Calculated properties

zinc blende GaAs, Mn(i) defect, in the most stable geometry along its diffusion pathway by HSE06 (remark: a rival form or path lies close; the same calculation in r2SCAN missed its lab check) => relaxation volume (charge +1, Fermi level at the valence band top) 17.3 Å³, relaxation volume (charge +1, Fermi level at the conduction band bottom) 36.1 Å³
monoclinic HfO2 in P21/c, Ba on Hf's site next to F on O's site, charge 0, spin 1/2, on the O site with 3 Hf at a mean 2.08 Å, about C1 symmetry, nucleus: F with 2 Hf at 2.06 to 2.19 Å and 1 Ba at 2.40 Å, part of the defect, 4.95 Å from the atom with the most spin by HSE06 (remark: this charge is never the stable one; in a test radical the isotropic part was over 25% off the all-electron value) => isotropic ¹⁹F hyperfine coupling a -0.01 MHz, axial ¹⁹F hyperfine coupling b (A∥ = a + 2b) 1.20 MHz
manganese cluster (n = 4) on a bare ZrN(100) substrate, lowest-energy structure found, unreacted with the surface by PBEsol (remark: the same calculation in r2SCAN+rVV10 missed its lab check) => binding energy per atom against isolated adatoms (positive if bound) 0.82 eV, energy to detach one atom as an isolated adatom 1.49 eV, binding energy per atom against free atoms (positive if bound) 3.12 eV, energy to split into adsorbed clusters of 2 and 2 atoms 1.25 eV
gaseous Zn(NH2)2, name: diamidozinc by G0W0@ωB97X-D3(BJ)//ωB97X-D3(BJ) => binding energy of occupied level 1 (counted from the highest, with levels of like energy grouped) 9.3 eV